CeS2Cl5 (space group P1); r2SCAN+rVV10; energy above hull (E_hull): 70 meV atom⁻¹; cohesion energy: 3.58 eV/atom; density: 2.83 g cm⁻³
Tl2AgSbCl6 (space group P2_1/c); r2SCAN+rVV10; computed smallest same-k valence-to-conduction gap with SOC: 2.33 eV
LaPt2Al (space group Pnma); r2SCAN; DOS(E_F): 0.57 per eV per atom
Na2TaVSe4 (space group P-6m2); r2SCAN; average Bader charge of Na: 0.84 e; average Bader charge of Ta: 1.47 e; average Bader charge of V: 1.35 e; average Bader charge of Se: -1.12 e